Computed values

crystal  space group  method  remark  formation energy [eV/atom]
Zr3PbC  Cmcm  LDA  doubtful: it includes the strain energy of another functional's geometry  -0.63
InAl2B2Sb4As  Imm2  optPBE-vdW  doubtful: it includes the strain energy of another functional's geometry  0.11
Al5Ga3P4As4  Cm  PET-MAD-S 1.6 (machine-learned potential)  -  -0.36
BiInCl6  R-3  HSE06  -  -1.06
La3YAu4Si4  C2/m  PBEsol  -  -0.88
Ge4Si3  R3m  SCAN  doubtful: it includes the strain energy of another functional's geometry  0.02
Pd2AuSn  P4/mmm  MACE-MPA-0 (machine-learned potential)  -  -0.36
La4CoRh5Sn4  Pm  BEEF-vdW  doubtful: it includes the strain energy of another functional's geometry  -0.60
CrMnPt6  P4/mmm  PET-OMat-S (machine-learned potential)  -  -0.31
KAg2PS4  I-42m  PBEsol  -  -0.50
Ba2LuBiO6  Fm-3m  SCAN  -  -2.69
Na2MgTiS4  I-42m  PBEsol  -  -1.25